DFT results

- otherwise H-covered Si(110), band of the Si-H stretch of SiH bonded to Ge (one mode per cell) at the reacting site after the step SiH2Cl* → SiH* + HCl(g) (at two bonded surface atoms (Ge-SiH2Cl and Ge-H)), 1.3 nm² cell: r2SCAN+rVV10 (remark: the product may have lower forms) average length of the bonds undergoing the stretching vibration 1.523 Å, Cartesian interatomic force constant along the bond 14.2 eV/Å²
- (101)-oriented alpha-cristobalite SiO₂ with 4.9 Q3 Si-OH surface sites per nm², band of the bend of OH bonded to Mo (one mode per cell) at the reacting site after the step O-MoCl4* + H2O + H2O → O-MoCl3(OH)* + HCl + H2O (earlier: MoCl5 binds at O-H and loses Cl as HCl), in-plane cell area of 1.6 nm²: rev-vdW-DF2 (remark: such values missed their lab check in r2SCAN+rVV10; the product may have lower forms) harmonic frequency ω 818 cm-1
- transition state of the gas-phase abstraction Ru(EtCp)2 + OH → Ru(cyclo[C(CH2CH2)CHCHCHCH])(EtCp) + H2O, S = 1/2 pathway: ωB97X-D3(BJ) magnitude of the imaginary vibrational frequency 964 cm-1, d(C–O) of the additional bond between the reactants 2.52 Å, Mayer bond order of the extra carbon–oxygen bond connecting the two reactant fragments 0.12, Hirshfeld fragment charge (first reactant) 0.14 e, total spin population on the atoms of the first reactant 0.39
- InGaZnO₄ (amorphous, OH coverage 6.9 nm⁻²), reaction O-H* + AlMe2(OiPr) → O-AlMe(OiPr)* + CH4 (first ligand exchange), in-plane supercell area of 1.16 nm²: r2SCAN+rVV10 (remark: one patch of a glass that a learned potential made; the saddle covers only part of the step) outward dipole moment of the cell at the transition state relative to the unreacted surface 0.32 e Å
- clean W(110) vs. a-Si₃N₄ bearing 4.3 NH₂/nm² and 4.3 NH/nm², initial uptake of bis(tert-butylimido)bis(dimethylamido)molybdenum after the inhibitor trimethoxy(propyl)silane (100 Pa; a full layer wherever it stays), gas-phase precursor at a pressure of 10 Pa: transition-state theory on rev-vdW-DF2//r2SCAN+rVV10 (no better than guessing on published processes) (remark: this method missed its lab check on sticking probabilities; first steps on ideal surfaces, not a film's selectivity; one patch of a glass that a learned potential made; the limits are for a further step that takes 1 s or no time; the slab has a lower form; this approach missed its lab check on selectivity) lower limit of log_10[R_uptake(W(110))/R_uptake(Si₃N₄)] at 150 °C -32.1, log10(uptake rate on W(110) / uptake rate on Si₃N₄) at 150 °C, upper limit -26.8
- amorphous In-Ga-Zn oxide (In:Ga:Zn = 1:2:1), O atom (bonded to 2 Ga and 1 Zn; 2.67 Å from the defect) at an O vacancy holding one H (charge +1; as H on metal; the missing O was bonded to 1 In, 2 Ga and 1 Zn; nearest metals Ga at 1.8 Å, In at 2.0 Å, Ga at 2.5 Å, Zn at 2.6 Å and Ga at 3.7 Å): r²SCAN (remark: such values missed their lab check; a learned potential made the glass) ¹⁷O NMR quadrupolar coupling parameter C_Q 4.95 MHz, quadrupolar asymmetry 0.40
- SiF₃(ads) on clean Cu(111), molecular adsorbate, areal density 1.14 nm⁻²: vdW-DF2 shortest Si-Cu bond length between adsorbate and surface 2.32 Å
- rock-salt MgO, interstitial boron: DD-RSH-CAM (remark: a lower state may be missing; a charge may not be stable; the host's gap may be too wide; this method missed its lab check) transition level ε(2−/3−) measured from the VBM 8.50 eV, transition level ε(2−/3−) measured down from the CBM 0.03 eV